Simulation summary

[r2SCAN on r2SCAN+rVV10 geometries] bare W(110) surface, surface W atom (bonded to 10 W, and to Mo of the adsorbate; level with the adsorbate-free surface's top heavy atom; one of 2 alike) beside reacted MoOCl4 (split into Cl2Mo (on W), O (on W) and 2 × Cl (on W)), surface coverage 0.88 nm⁻² (remark: other products may be lower): atoms-in-molecules (AIM) charge on W in the ground state = -0.01 e, Bader charge of W with the core hole (hole charge included) = -0.64 e, range of initial-state W 4f7/2 core-level shifts among like atoms (max − min) = 0.05 eV